Calculated properties

tetragonal FeAu4 (I4/mmm), (101) face, 8.4 Å film
functional: HISS
remark: doubtful: it includes the strain energy of another functional's geometry
specific surface energy: 1.16 J/m^2

orthorhombic CaGaAl2 (Pnma), (001) face, 5.6 Å film
functional: r²SCAN+rVV10
remark: doubtful: it includes the strain energy of another functional's geometry
specific surface energy: 1.04 J/m^2

orthorhombic Mg3Y2Co2 (Cmmm), (100) face, 7.4 Å film
functional: r2SCAN
remark: doubtful: it includes the strain energy of another functional's geometry
specific surface energy: 1.24 J/m^2

monoclinic La6PSb5 (C2/m), (010) face, 13.5 Å film
functional: MACE-MPA-0 (machine-learned potential)
specific surface energy: 0.86 J/m^2

orthorhombic LaPdSn2 (Cmcm), (001) face, 9.3 Å film
functional: PET-OMAD-S (machine-learned potential)
specific surface energy: 0.73 J/m^2

Nb2TiMoC4 (I-4m2), (100) surface, 8.8 Å film
functional: HSE06
remark: doubtful: it includes the strain energy of another functional's geometry
specific surface energy: 1.50 J/m^2

tetragonal HfZrTi2N4 (P4mm), (110) face, 6.6 Å film
functional: LDA
remark: doubtful: it includes the strain energy of another functional's geometry
specific surface energy: 1.79 J/m^2

monoclinic YSc2Te4 (C2/m), (001) face, 12.8 Å film
functional: SevenNet-l3i5 (machine-learned potential)
specific surface energy: 0.83 J/m^2

Rb2PbO3 (Pnma), (110) surface, 7.9 Å film
functional: SCAN
remark: doubtful: it includes the strain energy of another functional's geometry
specific surface energy: 0.47 J/m^2

orthorhombic K2Pd3Se4 (Fmmm), (110) face, 5.5 Å film
functional: HSE06
remark: doubtful: it includes the strain energy of another functional's geometry
specific surface energy: 0.64 J/m^2

rhombohedral BaCu4As2 (R-3m), (10-10) face, 4.8 Å film
functional: PET-OMAD-S (machine-learned potential)
specific surface energy: 0.95 J/m^2

orthorhombic Li2SrAsH (Cmcm), (100) face, 8.4 Å film
functional: LDA (VWN)
remark: doubtful: it includes the strain energy of another functional's geometry
specific surface energy: 0.77 J/m^2